DFT results

Calculations on Sc₂Ag in I4/mmm, tetragonal with r2SCAN meta-GGA yield a DOS near EF (about ±0.2 eV) of 1.723 states/eV per atom and an average Fermi velocity of 2.241 10⁵ m/s.

With r2SCAN meta-GGA, we obtain for VSCl in C2/m (-2.4% uniaxial strain along [010]) (remark: doubtful: the average over energy may be far from the value at the Fermi level itself, and can even change the other way) a DOS near EF (about ±0.2 eV) of 0.643 states/eV per atom.